DFT-r2SCAN run on rhombohedral Sc8CSe3S3 (#166) finished: minimum Sc–C interatomic distance = 2.31 Å, minimum Sc–S interatomic distance = 2.53 Å, minimum Sc–Se interatomic distance = 2.72 Å
DFT-r2SCAN run on tetragonal Ga5CoHf (#123) finished: C11 = 220 GPa, C12 = 48.3 GPa, C13 = 86.2 GPa, C33 = 221 GPa, C44 = 55.0 GPa, C66 = 53.5 GPa